Simulation summary

WNb₄CN₄ [P3m1], S-on-N substitution (site 2 of 4), 1 in 16
functional: PBEsol
ΔE<sub>sub</sub>: 2.43 eV

tetragonal RuCoPtNi [P4mm, No. 99], (110) facet, 3.7 Å thick film
functional: PBEsol
density of states within about 0.2 eV of the Fermi energy: 1.492 states/eV per atom
spin polarisation in the vicinity of the Fermi level: -5.08 %
largest single-site spin moment (m<sub>max</sub>): 1.583 Bohr magnetons